polar orthorhombic (Pca21) HfO2 with Si on 6.25% of the cation sites, with the dopants filling adjacent cation planes in turn, normal to the polar phase's b axis, stress-free, Hf30Si2O64 cell, uniform polarization reversal with the polar and spacer layers swapping roles; r2SCAN+rVV10 (remark: not checked against measurements); polarization switching barrier 3.5 meV per formula unit; reaction energy of polarization switching, E_final − E_initial, without dopant rearrangement -25.1 meV per formula unit; Ps along c (ΔP/2) 37.1 μC/cm²
indium gallium zinc oxide (R3m), point defect Co_Ga, ordered model, neutral, 2 unpaired electrons, 1e20 defects/cm³; r2SCAN + T-matrix and Boltzmann transport (remark: this method missed its lab check; leaves out scattering by the defect's spin or reorientation; the real, disordered material conducts heat much less well); average mass-only phonon-defect scattering rate at 0.5 THz 0.00013 ns⁻¹; average mass-only phonon-defect scattering rate at 1 THz 0.0021 ns⁻¹; average mass-only phonon-defect scattering rate at 1.5 THz 0.011 ns⁻¹; average mass-only phonon-defect scattering rate at 2 THz 0.033 ns⁻¹; average mass-only phonon-defect scattering rate at 3 THz 0.065 ns⁻¹; average mass-only phonon-defect scattering rate at 4 THz 0.36 ns⁻¹
heavily gallium-doped ZnO (P63mc, 6.25% of the zinc replaced, 2.6×10²¹ dopant atoms/cm³), periodic array of neutral dopants, at the undoped r2SCAN lattice, no spin-orbit coupling; HSE06 on r2SCAN geometries (remark: not checked against measurements); M_rms·V_cell for dopant scattering of electrons (q = 0.60 Å⁻¹, states 1.05 eV from Ec) 59 eV Å³
H_i in a-In2O3, charge +1, as a hydroxyl whose O is bonded to In at 2.11 Å, In at 2.20 Å, In at 2.33 Å, with the next O 2.34 Å from H; r²SCAN (remark: a learned potential made the glass; this method's wavenumbers just missed their lab check); harmonic O-H stretching frequency 3618 cm⁻¹; O–H bond distance 0.974 Å; QTAIM charge of H 0.61 e
ordered Hf0.5Zr0.5O2 (Pc), N_O–C_O pair, an ordered alloy, in its lowest form at each charge; HSE (remark: the supercell may bias an open shell's anisotropy; not checked against measurements); dE_f/dε for biaxial strain in the (001) plane, tension positive, q = 0 -317 meV/%; strain derivative of the defect formation energy under uniaxial tension along [100], charge state 0 -122 meV/%
the third intermediate in the aqueous cleavage of the B-O bond of B(OH)2-OB(OH)2 (a cluster model of B2O3) by water, 3 further explicit waters, in pure water, associative path; at this point: adduct; B3LYP-D4/C-PCM; interatomic distance r(B-O) for the bond to the departing group 1.651 Å
gas-phase dissociative electron attachment e⁻ + BiMe → Bi + CH3⁻; CCSD(T)//ωB97X-D3(BJ) (remark: not checked against measurements); 0 K thermochemical limit for the reaction 1.60 eV
Rh (Fm-3m), free-standing 1.1 nm thick (111) film, 5 atomic layers, with 8 Cl atoms/nm² adsorbed in an ordered layer on the top face; RPBE on rescaled r2SCAN geometries (remark: not checked against measurements; the adsorbed atoms are so close that they probably repel and overlap); E_ads per Cl atom (vs. ½ Cl2, negative = exothermic, ZPE excluded) -0.87 eV
atomic Pt adsorbed on Pt(111); rev-vdW-DF2 (remark: this method missed its lab check); formation energy referenced to solid Pt 1.16 eV
the aqueous cleavage of the Si-O bond of Si(OH)3-OSi(OH)3 (a cluster model of SiO2) by F⁻, no further explicit waters, etchant at 1 mol/L, associative path; ωB97M-V/C-PCM//B3LYP-D4 (remark: this method missed its lab check; with so few waters the separated reactants lie too high, so the etchant seems too reactive); Gibbs energy of activation at 25 °C taken as the largest increase from the reactants or any preceding minimum 41.8 kJ/mol; log10 of the per-bond transition state theory rate in s⁻¹ at 25 °C in 1 M etchant 5.5
inner-sphere complexation of [AuCl(H2O)3]²⁺ with Cl⁻ in water to give [AuCl2(H2O)2]⁺ and H2O; ωB97M-V/SMD//B3LYP-D4 with 12 explicit outer waters (remark: this method missed its lab check; the method's mean absolute error on like measurements is 1.8 log units); log10 of the association constant at 25 °C 7.8; standard free energy of reaction (ΔG°_r, 25 °C) -44.5 kJ/mol
indium zinc oxide (amorphous, 1 In per 2 Zn), In atom (neighbours O at 2.13, 2.14, 2.15, 2.15, 2.27 and 2.36 Å; nearest metal Zn at 3.08 Å; 6.1 Å from the defect) at an O vacancy holding one H (charge 0; as H on metal; the missing O was bonded to 4 Zn; nearest metals Zn at 1.7 Å, Zn at 1.8 Å, Zn at 2.3 Å, Zn at 3.2 Å and Zn at 3.4 Å); HSE06 on r2SCAN geometries (remark: not checked against measurements; a learned potential made the glass; this method's Ga and In couplings were 30 to 70% too small in two measured radicals; the isotropic part lacks core polarization; this form is never the stable one in HSE06); isotropic part of the ¹¹⁵In hyperfine tensor 36.1 MHz; smallest-magnitude eigenvalue of the In-115 hyperfine matrix 35.4 MHz; intermediate-magnitude principal value of the ¹¹⁵In hyperfine tensor 35.6 MHz; ¹¹⁵In HFCC (largest-magnitude principal component) 37.3 MHz
Ru(0001)-(2×2) with 0.25 ML of O in hcp sites, Ti atom (in ITi; bonded to I, and to 2 O and 2 Ru of the surface) of reacted TiI4 (split into ITi (on O and Ru) and 3 × I (on Ru)), coverage 0.99 per nm²; r2SCAN+rVV10 (remark: other products may be lower); d(Ti–I) 2.64 Å; minimum Ti–O bond distance to the substrate 1.72 Å; longest Ti–O(surf) bond length 1.84 Å; minimum Ti–Ru bond distance to the substrate 2.59 Å; longest Ti–Ru(surf) bond length 3.03 Å; z coordinate relative to the highest non-hydrogen atom of the slab without adsorbate 1.1 Å
5-layer stack of BN in Ab Ca Bc Cb Ba stacking, sites lettered from the bottom, anions in capitals; optB86b-vdW (remark: not checked against measurements); energy of the valence band top measured from the vacuum level above -5.886 eV; conduction band minimum relative to the top vacuum level -1.686 eV
SiCl3 adsorbate on the Ni/Si-terminated NiSi(111) facet; optB88-vdW//rev-vdW-DF2 (remark: the same calculation in rev-vdW-DF2 missed its lab check); formation energy E_f with respect to gaseous HCl, SiH4 and H2 -3.69 eV
indium zinc oxide (amorphous, 1 In per 5 Zn), Zn atom (neighbours O at 1.91, 1.96, 2.01 and 2.02 Å; nearest metal In at 2.86 Å; 4.79 Å from the defect) at an O vacancy (charge +1; the missing O was bonded to 4 Zn; nearest metals Zn at 1.8 Å, Zn at 2.1 Å, Zn at 2.3 Å, Zn at 2.6 Å and Zn at 3.6 Å); r²SCAN (remark: not checked against measurements; a learned potential made the glass; it may ionize in a larger cell; the isotropic part lacks core polarization; this form is never the stable one in HSE06); ⁶⁷Zn isotropic hyperfine parameter A_iso 15.9 MHz; smallest-magnitude ⁶⁷Zn A-tensor principal component 14.9 MHz; ⁶⁷Zn hyperfine coupling Ayy (intermediate-magnitude principal value) 15.3 MHz; ⁶⁷Zn hyperfine coupling Azz (largest-magnitude principal value) 17.7 MHz